Compound  Symmetry  Case  Method  Result
barium disilicide  R-3m, No. 166  -  TPSS  density of states within about 0.4 eV of the Fermi level 0.348 states/eV per atom
Ga2HfN2V3  P3m1, No. 156  neutral vanadium-on-hafnium antisite defect, 32-atom cell  r2SCAN-L  density of states within about 0.4 eV of the Fermi level 0.719 states/eV per atom
Au3Pd13  Amm2, No. 38  iron dopant on a palladium site (site 1 of 7), 1 in 26  r2SCAN meta-GGA  density of states within about 0.4 eV of the Fermi level 1.091 states/eV per atom; spin polarisation near the Fermi level -30.30 %; largest spin moment on one atom 3.654 μB
Ag5Al7  P2/m, No. 10  neutral silver vacancy (next to 6 Ag and 6 Al), 24-atom cell  r2SCAN meta-GGA  density of states within about 0.4 eV of the Fermi level 0.341 states/eV per atom
AuCu3Pd  Cm, No. 8  -  DFT (PBEsol)  density of states within about 0.4 eV of the Fermi level 0.337 states/eV per atom; energy of mixing from PdCu4 and PdAu4 in the I4/m structure -12.26 meV/atom
AsCNbZr  P-3m1, No. 164  neutral arsenic-on-carbon antisite defect (next to 6 Zr), 32-atom cell  DFT (PBEsol)  density of states within about 0.4 eV of the Fermi level 0.252 states/eV per atom
trichromium silicide  Pm-3n, No. 223  -  WC  density of states within about 0.4 eV of the Fermi level 0.686 states/eV per atom
Ru3Cu8  C2/m  Co substituting for Ru (next to 11 Cu and 1 Ru), 1 in 9  r2SCAN meta-GGA  density of states within about 0.4 eV of the Fermi level 0.712 states/eV per atom; spin polarisation near the Fermi level -30.63 %; net spin moment of the cell 13.14 μB; largest spin moment on one atom 1.987 μB
Ni3Si4Ti  Pm, No. 6  neutral silicon vacancy (site 3 of 4), 32-atom cell  DFT (PBEsol)  density of states within about 0.4 eV of the Fermi level 0.584 states/eV per atom
CaRuPd2Ga4  R-3m  -  HSE06 hybrid DFT  density of states within about 0.4 eV of the Fermi level 0.299 states/eV per atom
FeMn2Ni4Pd4Pt  P1, No. 1  -  HSE06 hybrid DFT  density of states within about 0.4 eV of the Fermi level 0.283 states/eV per atom; spin polarisation near the Fermi level -16.21 %; largest spin moment on one atom 4.288 μB
La4PtNiPd2  Pmm2  -  r2SCAN meta-GGA  density of states within about 0.4 eV of the Fermi level 0.741 states/eV per atom; shear modulus (Hill average) 18.39 GPa; Young's modulus (Hill average) 50.84 GPa; energy of mixing from La4PtPd3 and La4PtNi3 in the Pmm2 structure 6.900 meV/atom; Poisson's ratio (Hill average) 0.382; longitudinal speed of sound in a polycrystal 3.360 km/s
Ba3Sn4Zn2  C2/m, No. 12  -  r2SCAN meta-GGA  density of states within about 0.4 eV of the Fermi level 0.282 states/eV per atom
Ag3Zn2Al6  R-3m  -  r2SCAN meta-GGA  density of states within about 0.4 eV of the Fermi level 0.313 states/eV per atom
Ag4AuCuN2Te8  P-4, No. 81  -  HSE06 hybrid DFT  density of states within about 0.4 eV of the Fermi level 0.237 states/eV per atom
Zr2TiSnTe8  P2/m  I substituting for Te (next to 1 Sn, 1 Ti and 1 Zr), 1 in 16  HSE12s  density of states within about 0.4 eV of the Fermi level 0.274 states/eV per atom
MoSiV2  P42/mmc, No. 131  -  HSE06 hybrid DFT  density of states within about 0.4 eV of the Fermi level 0.456 states/eV per atom; shear modulus (Hill average) 129.9 GPa; Young's modulus (Hill average) 329.7 GPa; elastic constant C11 453.4 GPa; elastic constant C12 130.8 GPa; elastic constant C13 132.3 GPa
L12 Fe3Al  Pm-3m  Pd substituting for Fe, 16.7% Pd  rSCAN  density of states within about 0.4 eV of the Fermi level 0.528 states/eV per atom; spin polarisation near the Fermi level -50.14 %; net spin moment of the cell 12.41 μB; largest spin moment on one atom 2.671 μB
NiPtRh2  P4/mmm, No. 123  aluminum dopant on a nickel site, 1 in 8  DFT (PBEsol)  density of states within about 0.4 eV of the Fermi level 1.394 states/eV per atom; spin polarisation near the Fermi level -16.81 %; net spin moment of the cell 10.99 μB; largest spin moment on one atom 0.757 μB
Ag2AlCa5  Fmmm, No. 69  -  HSEsol  density of states within about 0.4 eV of the Fermi level 0.529 states/eV per atom
InPd2RhSn2Y3  Cm, No. 8  neutral palladium vacancy, 27-atom cell  DFT (PBEsol)  density of states within about 0.4 eV of the Fermi level 0.555 states/eV per atom
AgCLa2Ru  P4/mmm, No. 123  -  r2SCAN+SOC  density of states within about 0.4 eV of the Fermi level 0.494 states/eV per atom
NbSbZr  Pnma, No. 62  neutral niobium vacancy, 24-atom cell  r2SCAN+D3(BJ)-ATM+SOC  density of states within about 0.4 eV of the Fermi level 0.470 states/eV per atom
Mg4Cu2AuGe  C2/m  -  MGGAC  density of states within about 0.4 eV of the Fermi level 0.266 states/eV per atom
Au5InSn6  P-3m1, No. 164  antimony dopant on a tin site (site 3 of 3), 1 in 18  r2SCAN-L  density of states within about 0.4 eV of the Fermi level 0.418 states/eV per atom
LuSc5Se4S4  P-1  -  DFT (PBEsol)  density of states within about 0.4 eV of the Fermi level 0.289 states/eV per atom; energy of mixing from Sc3Se2S2 and Lu3Se2S2 in the C2/m structure 0.508 meV/atom
Au2InZr3  P4/mmm, No. 123  -  DFT (PBEsol)  density of states within about 0.4 eV of the Fermi level 0.882 states/eV per atom
La3Y2ScTe6  C2/m  neutral Te vacancy (next to 3 La, 1 Sc and 2 Y), 36-atom cell  HSE06 hybrid DFT  density of states within about 0.4 eV of the Fermi level 0.564 states/eV per atom
MnGa4  R-3m  Pd substituting for Mn, 1 in 6  DFT (PBEsol)  density of states within about 0.4 eV of the Fermi level 0.482 states/eV per atom; spin polarisation near the Fermi level 20.14 %; net spin moment of the cell 2.859 μB; largest spin moment on one atom 1.281 μB
Co2Ni5Rh4  P-1, No. 2  -  r2SCAN meta-GGA  density of states within about 0.4 eV of the Fermi level 1.048 states/eV per atom; spin polarisation near the Fermi level -47.34 %; largest spin moment on one atom 2.170 μB
AsSe3Y4  I4/mmm, No. 139  phosphorus dopant on a selenium site (site 1 of 2), 1 in 12  r2SCAN meta-GGA  density of states within about 0.4 eV of the Fermi level 0.391 states/eV per atom
B3Ni7  P63mc, No. 186  neutral carbon interstitial, 40-atom cell  r2SCAN meta-GGA  density of states within about 0.4 eV of the Fermi level 0.508 states/eV per atom